Simulation summary

formula & space group & case & theory & remark & result \\
\hline
FeB-type HfSi & - & single-crystalline, (100) top surface, in-plane current with I ⟂ [010], specularity parameter p = 0 at all surfaces & r2SCAN + a Boltzmann size-effect model & not checked against measurements; its bulk resistivity comes from a calculation that missed its lab check & line resistivity at 295 K (5 nm CD, aspect ratio 1) 79.0 uOhm cm; line resistivity at 295 K (10 nm CD, aspect ratio 1) 48.8 uOhm cm; line resistivity at 295 K (20 nm CD, aspect ratio 1) 33.2 uOhm cm \\
monoclinic ZrO$_{2}$ & P2$_{1}$/c & cadmium substituting for zirconium, most stable geometry for each charge state & DD-r2SCAN & not checked against measurements & relaxation volume ΔV$_{rel}$ of the 0 charge state 7.1 Å³; slope of the defect formation energy versus biaxial strain in the (001) plane (tensile positive) for charge state 0 -158 meV/%; strain coefficient of the formation energy for uniaxial stress along [100], tension positive, charge state q = 0 -78 meV/% \\
4H-SiC(0001), with one H on each top Si atom & - & etch step (*C)3SiH + CF3(g) → (*C)3Si• + CHF3(g) (CF3• taking H), 0.98 nm² cell & transition-state theory on HSE06-D3(BJ)//r2SCAN+rVV10 & this method missed its lab check on barriers; on the hexagonally stacked one of this polytype's two terraces; semilocal DFT tends to lower or remove radicals' barriers & log10 reaction rate (s⁻¹ per free site, from gas, 1 Torr, 25 °C) 3.1; log10 reaction rate (s⁻¹ per free site, from gas, 1 Torr, 250 °C) 2.9; log10 reaction rate (s⁻¹ per free site, from gas, 1 Torr, 600 °C) 3.0; log10 of the rate constant in s⁻¹ for reaction from the adsorbed state at 25 °C 11.4; log10 of the rate constant in s⁻¹ for reaction from the adsorbed state at 250 °C 11.8 \\
clean NiSi(010) surface (indexed in Pnma with b as the shortest axis) & - & S atom (in SH; bonded to H, and to Si of the surface) of reacted H2S (split into SH (on Si) and H (on Si)), at a coverage of 0.89/nm² & PBEsol ΔSCF on r2SCAN+rVV10 geometries & its lab check passed, but had no case like this; the thin slab distorts; the surface is metastable, as it has a lower form; other products may be lower & E$_{B}$(S 2p3/2) (E$_{F}$ = 0, calibrated to one experimental line) 162.10 eV \\
β-Si$_{3}$N$_{4}$(0001) with surface densities of 6.0 nm⁻² for NH$_{2}$ and 6.0 nm⁻² for NH & - & band of the symmetric N-H stretch of NH2 bonded to Si (2 modes per cell) at the reacting site after the step N-MoF5* + NH3 → N-MoF4(NH2)* + HF (earlier: MoF6 binds at N-H and loses F as HF; one surface proton had also moved), cell area 1.5 nm² & r2SCAN+rVV10 & the product may have lower forms & average length of the bonds undergoing the stretching vibration 1.011 Å; interatomic force constant along the bond axis, from the Cartesian Hessian 41.9 eV/Å² \\
clean Ru(0001) & - & reaction HfCp(OMe)3 → Hf(C5H5)(OMe)2* + OMe* (HfCp(OMe)3 = (cyclopentadienyl)trimethoxohafnium) at a full inhibitor layer of butanethiol (bound by BuSH → C4H9S* + ½ H2; 5.7 per nm²), less one molecule per cell,, supercell area 1.57 nm², p$_{gas}$ = 10 Pa & transition-state theory on rev-vdW-DF2//r2SCAN+rVV10 & not checked against measurements; from a constrained structure, not a true saddle; the final products' energy is unknown; with estimated vibrations & log10(r$_{net}$ / s⁻¹) per site at 150 °C, competing reactions neglected -43.3; log10(r$_{net}$ / s⁻¹) per site at 250 °C, competing reactions neglected -36.0; log10(r$_{net}$ / s⁻¹) per site at 350 °C, competing reactions neglected -31.1 \\
gaseous N2O & - & 10 Pa in N$_{2}$ diluent (100 Pa) & unimolecular rate theory on ωB97M(2)//PBE0-D3(BJ) & the same calculation in ωB97M-V missed its lab check on main-group rates; the fastest channel needs a change of spin, so may be far slower & log₁₀ k$_{uni}$,tot (s⁻¹), upper bound for one-step decomposition at T = 100 °C -13.2; log₁₀ k$_{uni}$,tot (s⁻¹), upper bound for one-step decomposition at T = 200 °C -8.5; log₁₀ k$_{uni}$,tot (s⁻¹), upper bound for one-step decomposition at T = 300 °C -5.5; log₁₀ k$_{uni}$,tot (s⁻¹), upper bound for one-step decomposition at T = 400 °C -3.4; conservative (lower-bound) decomposition temperature, total one-step unimolecular rate of 0.01 s⁻¹ 485 °C \\
RuSi & Pm$\bar{3}$m & (110) face, 16.5 Å thick slab, relaxed (1×1) surface cell, cleaved between planes 2.06 Å apart, both surfaces terminated by Ru and Si, Ru atom 2.17 Å below the topmost atom & r2SCAN meta-GGA & - & z − z$_{bulk}$ (z along the outward surface normal) -0.05 Å; lateral displacement relative to the bulk-terminated position 0.00 Å; Bader effective charge Q -0.83 e; shortest ruthenium-silicon distance 2.469 Å \\